Interstitial Na diffusion in hexagonal BN (singly positive) was studied in r²SCAN, where its ΔEm for migration in the (0 0 1) plane equals 0.36 eV. Within r²SCAN, interstitial P diffusion in monoclinic HfO2 (net charge +5) (remark: this method missed its lab check) is found to have a ΔEm for migration in the (1 0 0) plane of 2.34 eV. Interstitial Br diffusion in α-quartz SiO2 (singly positive) was studied in HSE, where its barrier to migration in the [0 0 1] direction equals 0.48 eV. Si-vacancy-assisted migration of Si-site Ge in 4H-SiC (net charge 0, unpaired electrons: 2) was studied in r²SCAN, where its migration energy barrier E_mig (for transport at least along [2 1 0]) equals 4.68 eV.